Calculated properties

Crystal	Symmetry	System	Method	Result
In6NPAs4	Pm, #6	Te-for-As substitution (site 2 of 4), substitution level 1/8	LDA	computed electronic gap between occupied and empty levels 0.000 eV
HfSnS2Te2	P3m1	neutral Te-on-S antisite (site 1 of 4), 36-atom cell	HISS	DOS within ~0.4 eV of E_F 0.226 states/eV per atom
MgLa2SiO6	R-3, #148	Sb-for-Si substitution, substitution level 1/4	HSE06	computed widest band gap in the vicinity of the Fermi level 5.386 eV; computed electronic gap between occupied and empty levels 0.000 eV
barium magnesium copper silicide (BaMgCu2Si2)	P-3m1, #164	-	PBEsol	bulk modulus B 74 GPa